Calculated properties

[one-shot HSE06 on r2SCAN+rVV10 orbitals and geometries] Pca2_1 Hf₀.₅Zr₀.₅O₂ (101) slab in vacuum (8 cation layers), polar axis c, Hf and Zr in alternate planes, with 1 × (O²⁻ added on the positive face and O²⁻ taken off on the negative face) per 37 Å² cell (remark: not checked against measurements; it may have no barrier to the lower form; only metastable; the k-mesh can miss a band edge): electron affinity (from the bulk band edge, polarization's positive face) = 2.56 eV, electron affinity (from the bulk band edge, polarization's negative face) = 0.13 eV
[r2SCAN+rVV10] m-ZrO₂ (001) slab in vacuum (P21/c, 6 cation layers), 1 H₂O(ads) per side per cell, cell area 27 Å² (remark: not checked against measurements; sensitive to the arrangement of H; the k-mesh can miss a band edge): electron affinity (from the bulk band edge, mean of both faces) = 2.92 eV
[r2SCAN+rVV10] unsupported (112) nanosheet comprising 8 cationic layers of t-HfO₂ (P42/nmc), 4 adsorbed H₂O per face per 36 Å² surface unit cell, indices based on a 3.6 × 3.6 × 5.2 Å unit cell (remark: not checked against measurements; it may have no barrier to the lower form; some molecules are loosely bound and turn easily; sensitive to the arrangement of H; only metastable; the k-mesh can miss a band edge): electron affinity (from the bulk band edge, mean of both faces) = 1.13 eV